- AsCl5Fr2 in I4mm, ε_biax = -0.75% in the (001) plane: Hartree-Fock calculated bandgap energy 10.05 eV
- ordered In0.25Al0.75As0.5Sb0.5 in R3m: r2SCAN (remark: without LO-TO splitting) highest optical phonon frequency at Γ 363 cm^-1
- Au3Se4V in P-43m, +1.5% (110) biaxial strain, out-of-plane dimension fixed: PBEsol E_strain 2.944 meV per atom, avg. in-plane stress (+ = tension) 1.171 GPa
- Fe2Ge in P63/mmc: LDA density of electronic states g(E) within roughly 0.2 eV on either side of the Fermi level 1.094 states/eV per atom, DOS spin polarization near EF -41.94 %, largest local magnetic moment (spin contribution) 2.090 Bohr magnetons
- AlIrRuTi in F-43m: LAK calculated bandgap energy 0.46 eV
- CdZn3O4 in Amm2: PET-OMat-S+D3(BJ) (machine-learned potential) shear modulus (VRH average) 25.71 GPa, Young's modulus (Voigt–Reuss–Hill average) 71.63 GPa, Poisson's ratio (Hill) 0.393, longitudinal sound velocity vl (polycrystalline) 5.094 km/s, transverse acoustic velocity vT in polycrystalline form 2.139 km/s, elastic-constant Debye temperature TD 300.5 K
- PtRh4 in I4/m: r2SCAN+rVV10 mean atomic volume 13.9 A^3/atom
- As2Ba2O7 in Imma: PBEsol calculated bandgap energy 0.38 eV
- La6SbPSe4 in C2/m: PBEsol elastic-constant Debye temperature TD 264.5 K
- GeSi3 in Cc, -3% uniaxial strain along [100]: r2SCAN mean atomic volume 18.6 A^3/atom
- AsIn2N in P-4m2, ε_biax = -0.8% in the (001) plane: SCAN density of electronic states g(E) within roughly 0.2 eV on either side of the Fermi level 0.171 states/eV per atom, Fermi-surface average of vF 2.905 10⁵ m/s
- ordered Zn0.5Hg0.5S0.25Se0.25Te0.5 in Cmm2: Stillinger-Weber (force field) mean atomic volume 27.2 A^3/atom
- Be3S3TeZn in R3m: r2SCAN+rVV10 calculated minimum direct energy gap 1.948 eV
- AgIr2La2 in Immm, at the lattice parameters of La2Ir2Cu: rev-vdW-DF2 density of electronic states g(E) within roughly 0.2 eV on either side of the Fermi level 0.664 states/eV per atom
- Al2In2N3Sb in Pm: r2SCAN+SOC calculated bandgap energy 0.00 eV
- MgTiO3 in Pnma, on the lattice of MgSiO3: MACE-MPA-0 (machine-learned potential) minimum optical phonon frequency ω_min at the Γ point (imaginary modes negative) -134.3 cm^-1
- AlNbO4 in F-43m: PBEsol minimum optical phonon frequency ω_min at the Γ point (imaginary modes negative) 50.80 cm^-1, average ε∞ 2.318, mean long-wavelength refractive index 1.523, refractive index difference ne − no 0.000
- CN5Nb5Ti in P3m1: PBEsol minimum optical phonon frequency ω_min at the Γ point (imaginary modes negative) 82.42 cm^-1, ρab (phonon-limited, 300 K) 17.89 μΩ cm, c-axis resistivity due to electron-phonon scattering at 300 K 123.1 μΩ cm, λe-ph 0.263, 300 K electron mean free path 7.735 nm
- CaRhSn5 in P4/mmm: PBEsol stiffness matrix element C33 94.31 GPa, stiffness matrix element C44 22.70 GPa, Poisson's ratio (Hill) 0.336, longitudinal sound velocity vl (polycrystalline) 3.715 km/s, transverse acoustic velocity vT in polycrystalline form 1.847 km/s, elastic-constant Debye temperature TD 214.9 K
- Ba3Br2Cl4 in Amm2: r2SCAN E_f -2.82 eV per atom
- Ni3Si in I4/mmm: PBEsol calculated bandgap energy 0.00 eV; vs experiment: Ni3Si (Pm-3m): band gap 0 eV (metallic, no gap)
- AlN6Sc4Y in Amm2: PBEsol E_f -1.79 eV per atom
- PdTe2 in P-3m1, uniaxially strained by -1% along [11-20]: r2SCAN mean ε_trans 0.377 %
- ordered Ga0.4Al0.6P in C2: GFN1-xTB (tight binding) mean atomic volume 21.8 A^3/atom
- AgCu2SbTe4 in I-42m, under 6 GPa: PET-OMat-S (machine-learned potential) (remark: without LO-TO splitting) highest optical phonon frequency at Γ 212 cm^-1
- Cu3TaS2Te2 in Cmm2, +3% uniaxial strain along [010]: PBEsol mean atomic volume 23.0 A^3/atom
- LaRuCoB2 in I-4m2: mBEEF density of electronic states g(E) within roughly 0.2 eV on either side of the Fermi level 0.260 states/eV per atom
- AgBaIn2 in R3m: WC density of electronic states g(E) within roughly 0.2 eV on either side of the Fermi level 0.503 states/eV per atom, Fermi-surface average of vF 5.667 10⁵ m/s
- Sc2Zr2FeRuCo2 in I4mm: HISS mean atomic volume 15.8 A^3/atom
- SrLaPSe in R3m, +1.6% biaxial strain in the (0001) plane, other dimensions held: PBEsol calculated bandgap energy 0.95 eV
- CaGa3Zn in I-4m2: HSE06 density of electronic states g(E) within roughly 0.2 eV on either side of the Fermi level 0.169 states/eV per atom, shear modulus (VRH average) 42.20 GPa, Young's modulus (Voigt–Reuss–Hill average) 102.3 GPa, stiffness matrix element C11 110.1 GPa, stiffness matrix element C12 26.56 GPa, stiffness matrix element C13 31.15 GPa
- ordered MgSe0.5Te0.5 in P4/mmm: MACE-MPA-0 (machine-learned potential) shear modulus (VRH average) 30.74 GPa, Young's modulus (Voigt–Reuss–Hill average) 76.72 GPa, stiffness matrix element C11 92.08 GPa, stiffness matrix element C12 25.71 GPa, stiffness matrix element C13 31.64 GPa, stiffness matrix element C33 94.71 GPa